{"compound": "AgLiCs2Br2Cl2", "space_group": "Pmm2", "method": "r²SCAN+D3(BJ)", "me* [m_e]": 0.39}
{"compound": "In2CuSe3Cl", "space_group": "Cm", "method": "r2SCAN", "me* [m_e]": 0.16}
{"compound": "SbSeCl", "space_group": "P21/m", "system": "isolated sheet, 1-layer slab", "method": "r²SCAN+D3(BJ)", "remark": "doubtful: it relaxed to a cell whose proportions differ from the given one's by over 8%", "me* [m_e]": 0.29}
{"compound": "W3Mg4TeO16", "space_group": "C2", "method": "r2SCAN", "me* [m_e]": 1.65}
{"compound": "Al2MgSe4", "space_group": "R-3m", "system": "isolated sheet, 1-layer slab", "method": "HSE03+SOC", "me* [m_e]": 0.18}
{"compound": "ordered Mg0.4Cd0.2Zn0.4Se", "space_group": "R3m", "method": "PBEsol", "me* [m_e]": 0.11}
{"compound": "SrHOBr", "space_group": "P63mc", "method": "PBEsol", "me* [m_e]": 0.34}
{"compound": "USb2O6", "space_group": "C2/m", "method": "r²SCAN+D3(BJ)", "remark": "doubtful: the result may have an error that comes from the set-up or the analysis", "me* [m_e]": 6.99}
{"compound": "CdLi2SiS4", "space_group": "I-4", "method": "PBEsol", "me* [m_e]": 0.36}
{"compound": "BiCaSe2Br", "space_group": "C2/m", "method": "r2SCAN", "me* [m_e]": 0.32}
{"compound": "Pt2SnO6", "space_group": "C2/m", "method": "HISS+SOC", "me* [m_e]": 1.07}
{"compound": "RaCa2As2", "space_group": "P-3m1", "method": "r2SCAN", "me* [m_e]": 0.58}
{"compound": "CuMgP", "space_group": "F-43m", "method": "LDA", "me* [m_e]": 0.08}
{"compound": "SnGa2I6", "space_group": "R3", "system": "isolated sheet, 4-layer-thick film", "method": "r²SCAN+D3(BJ)", "remark": "doubtful", "me* [m_e]": 0.62}
{"compound": "AlLaS3", "space_group": "R-3c", "method": "WC", "me* [m_e]": 0.75}
{"compound": "Te4O6ClF3", "space_group": "P1", "method": "r²SCAN+D3(BJ)", "me* [m_e]": 0.89}